Crystal & Case & Method & C_Q(⁶⁹Ga) [MHz] & η & Spin density integrated over the atom's Voronoi cell [electrons] & N_s↑ − N_s↓ in the atom's PAW sphere [electrons] & l = 1 component of the spin population in the atom's PAW sphere [electrons] & Atomic d spin population ρ_d (PAW sphere) [electrons] \\
\hline
wurtzite GaN & iron–aluminum defect pair (Fe_Ga–Al_Ga), charge 0, spin 5/2, about C1 symmetry, nucleus: Ga with 4 N at 1.95 Å, 3.2 Å from the atom with the most spin & HSE & -1.90 & 0.86 & 0.009 & 0.002 & 0.004 & 0.004 \\